Computed values

HISS predicts that the (112̄0) face of HfTiPd₄Al₂ intermetallic (No. 187) (6.3 Å film) (remark: doubtful: it includes the strain energy of another functional's geometry) has a specific surface energy of 1.94 J m-2.
PBEsol gives the Mn_Ta defect (site 3 of 4) in tantalum vanadium carbide Ta₄V₂C₃ (No. 156) (1 in 16) an electronic DOS in a window of about ±0.4 eV centered on the Fermi energy of 0.458 states/eV per atom, a degree of spin polarisation around E_F of 0.37 % and a largest local spin magnetic moment μ_spin of 1.489 μB.
HISS gives the Zr_La defect in BiLaSbY (No. 160) (25% Zr) an electronic DOS in a window of about ±0.4 eV centered on the Fermi energy of 0.202 states/eV per atom.
HSE03 gives the (100) face of magnesium zinc selenide MgZn₂Se₃ (No. 119) (10.1 Å film) (remark: doubtful: it includes the strain energy of another functional's geometry) a specific surface energy of 0.40 J m-2.
r2SCAN+SOC predicts that the (100) face of TaW₄ intermetallic (No. 87) (10.7 Å film) has an electronic DOS in a window of about ±0.2 eV centered on the Fermi energy of 0.682 states/eV per atom.
PET-OMat-S (machine-learned potential) predicts that the W_Na defect (6-fold site) in Na₂AuSn₃ intermetallic (No. 194) (1 in 8) has a substitution energy of 4.01 eV.
HSE06 gives a neutral As vacancy (site 2 of 2) in Ca3YHf2As6 (C2/m) (36-atom cell) an electronic DOS in a window of about ±0.4 eV centered on the Fermi energy of 0.074 states/eV per atom.
HSE06 gives an AcBLi₂S₄(100) slab (No. 121) (9.5 Å film) an electron affinity χ of 3.73 eV.
r2SCAN gives Mn₂Fe₅Co intermetallic (No. 187) (remark: doubtful) an enthalpy of formation of 0.19 eV per atom.
HISS predicts that a HNZr(110) slab (No. 216) (7.0 Å film) has an electron affinity χ of 2.13 eV.
LDA gives ordered CoGa₀.₈Al₀.₂ (No. 123) an electronic DOS in a window of about ±0.2 eV centered on the Fermi energy of 0.656 states/eV per atom.
r2SCAN predicts that the neutral Nb_Si defect in C₃NbSiW (No. 156) (24-atom cell, from the pure elements) has a formation enthalpy of 0.05 eV.
PBEsol+SOC predicts that the (100) face of neptunium arsenide NpAs₂ (No. 129) (3.9 Å film) has an electronic DOS in a window of about ±0.2 eV centered on the Fermi energy of 1.910 states/eV per atom, a largest local spin magnetic moment μ_spin of 2.782 μB and a highest atom-resolved orbital moment m_L in absolute value of 3.328 μB.
r2SCAN gives the W_Sn defect in Cu₃Sn intermetallic (No. 194) (25% W) an electronic DOS in a window of about ±0.4 eV centered on the Fermi energy of 0.398 states/eV per atom.
r2SCAN gives the neutral Ca_Au defect in CaAu₂In intermetallic (No. 225) (32-atom cell) a mean radial shift ⟨Δr⟩ of the defect's first neighbours (negative if inward) of 0.182 Å and a maximum host-atom displacement Δr_max of 0.263 Å.
MVS gives the neutral Pd_Sc defect in ScPdZn₄ intermetallic (No. 216) (24-atom cell) (remark: doubtful) an electronic DOS in a window of about ±0.4 eV centered on the Fermi energy of 0.401 states/eV per atom.
PBEsol gives AlInN2 (P4/mmm) an atomic volume of 10.7 A^3/atom.
HSE06 gives the neutral V_N defect (site 3 of 4) in AlB₆N₇ (No. 5) (56-atom cell, from the pure elements) a formation enthalpy of 7.62 eV.
r2SCAN gives MnCu5Ge2 (Amm2) (remark: not the ground state) a mean Cu–neighbor distance (12 nearest neighbors) of 2.624 Å.
MS0 predicts that PtSe₃TaTe (No. 8) has a theoretical bandgap energy of 0.00 eV.
MACE-MPA-0 (machine-learned potential) predicts that the (100) face of ruthenium bismuth antimonide RuBiSb (No. 14) (11.4 Å film) has a specific surface energy of 0.67 J m-2.
BEEF-vdW gives the neutral Te_Pb defect in CdPb₂Se₂Te (No. 164) (24-atom cell, from the pure elements) a formation enthalpy of 1.53 eV.
r2SCAN predicts that Na5RuO4 (C2/m) (remark: doubtful) has an average electron effective mass of 4.15 m_e.
PBEsol predicts that the praseodymium iron silicide PrFeSi (No. 129) has an enthalpy of formation of -0.65 eV per atom.